First-principles data

At the revTPSS level, VWTa2Ge2Si6 (space group I4mm) (remark: doubtful: it includes the strain energy of another functional's geometry) shows an E_mix (ref. WTaGeSi3 and VTaGeSi3, both P4mm) of -6.311 meV per atom.